HfWO5 in P-1 / r²SCAN+rVV10 / density ρ 8.71 g cm⁻³ / formation energy with respect to competing phases 37 meV/atom / cohesive energy 7.14 eV atom⁻¹